B3LYP-D4/C-PCM predicts that the first transition state in the aqueous oxidation of the Ge-Si bond of GeH-Si at a corner of a ten-atom cage cut from silicon and capped with H, as on a (111) face, with Si elsewhere (a cluster model of SiGe) by HO2⁻ (3 further explicit waters, etchant at 1 mol/L, multistep oxidation; at this point: Si-O forms) has a length of the Ge–Si bond to the leaving group of 2.415 Å and an imag. freq. (abs. value) of 45 cm-1.
B3LYP-D4/C-PCM gives the first transition state for Ge–Si bond cleavage in Ge(SiH3)2F-SiH3 (SiGe cluster model) by HF in water (3 further explicit waters, etchant at 1 mol/L, associative path; at this point: Ge-F forms and H transfer) a length of the Ge–Si bond to the leaving group of 2.395 Å, an imag. freq. (abs. value) of 421 cm-1, a forming Ge–F bond distance of 2.400 Å and an attack angle relative to the bond to the leaving group of 82 deg.
B3LYP-D4/C-PCM gives the second transition state in the aqueous oxidation of the Ge-Si bond of GeH-Si at a corner of a ten-atom cage cut from silicon and capped with H, as on a (111) face, with Si elsewhere (a cluster model of SiGe) by peracetic acid (3 further explicit waters, etchant at 1 mol/L, multistep oxidation; at this point: Ge-O forms, Ge-Si breaks, O-O breaks and 2 H transfers) a length of the Ge–Si bond to the leaving group of 2.509 Å, an imag. freq. (abs. value) of 478 cm-1, a forming Ge–O bond distance of 2.615 Å and an attack angle relative to the bond to the leaving group of 41 deg.
B3LYP-D4/C-PCM gives the second transition state in the aqueous cleavage of the Ge-Si bond of GeH-Si at a corner of a ten-atom cage cut from silicon and capped with H, as on a (111) face, with Si elsewhere (a cluster model of SiGe) by OH⁻ (3 further explicit waters, etchant at 1 mol/L, direct path with no adduct; at this point: H transfer) a length of the Ge–Si bond to the leaving group of 4.165 Å and an imag. freq. (abs. value) of 1545 cm-1.
B3LYP-D4/C-PCM predicts that the second transition structure along the aqueous pathway for NH3-facilitated Ge–Si scission by water in SiGe modeled as a GeH2(SiH3)-SiH3 cluster (3 further explicit waters, etchant at 1 mol/L, direct path with no adduct; at this point: H transfer) has a length of the Ge–Si bond to the leaving group of 4.169 Å and an imag. freq. (abs. value) of 1158 cm-1.